DFT results

Zr5CP3 [P63/mcm] was studied in r²SCAN, where its heat of formation equals -1.26 eV/atom. τ-boride Ti2Co21B6 was studied in r²SCAN, where its heat of formation equals -0.22 eV/atom. Within r²SCAN, MgMn6P4 [P-6m2] is found to have a heat of formation of -0.57 eV/atom. Au2ZnAl2 [Pmmn] was studied in r²SCAN, where its heat of formation equals -0.36 eV/atom. Within r²SCAN, Sr5Pt2Au [I4/mcm] is found to have a heat of formation of -0.74 eV/atom. Within r²SCAN, ordered Zr0.5Ti0.5CrFe [Cm] is found to have a heat of formation of 0.02 eV/atom. Within r²SCAN, Ag3ZnGa12 [P4/mmm] is found to have a heat of formation of 0.14 eV/atom. Ca2Rh12Si7 [P-3] was studied in r²SCAN, where its heat of formation equals -0.92 eV/atom. Within r²SCAN, Cu2MgV2O8 [C2/m] is found to have a heat of formation of -2.07 eV/atom. Within r²SCAN+rVV10, CdC2O4·3H2O [P-1] is found to have a heat of formation of -1.18 eV/atom. Ca2Pt3CuGe4 [P-4m2] was studied in r²SCAN, where its heat of formation equals -0.73 eV/atom. C10H14MnO9 [P-1] was studied in r²SCAN+rVV10, where its heat of formation equals -0.69 eV/atom.